First-principles data

When vacancy-assisted rhenium migration in hexagonal MoC [P6̄m2, No. 187] (substituting for Mo, as a complex with a vacant Mo site) is calculated with r²SCAN (remark: a structure wasn't relaxed in its final electronic state), the QTAIM charge of Re in the ground-state configuration is 1.12 e, the μ(Re) in the lowest-energy state is 0 μ_B, the ΔV_rel (ground state) is -3.4 Å^3 and the closest Re-C contact in the lowest-energy structure is 2.16 Å.
When Re migration by the vacancy mechanism in NbAl3 [I4/mmm] (starting from Re on Al's site and a vacancy of Al, whose lowest pair has Re moved to Nb's site) is calculated with r²SCAN, the QTAIM charge of Re in the ground-state configuration is -3.50 e, the μ(Re) in the lowest-energy state is 0 μ_B, the ΔV_rel (ground state) is -4.5 Å^3, the closest Re-Al contact in the lowest-energy structure is 2.59 Å and the closest Re-Nb contact in the lowest-energy structure is 2.71 Å.
We ran r2SCAN+rVV10 on Re adatom on a free-standing 1H-WS₂ monolayer with a nearest-neighbour S divacancy in the top layer (relaxed adsorption geometry, approach from above) and found that its Bader partial charge of rhenium is 0.09 e, its Hirshfeld spin moment of Re is 2.32 μ_B, its spin moment of the whole cell (N↑ − N↓) is 3 μ_B and its minimum Re–W separation is 2.52 Å.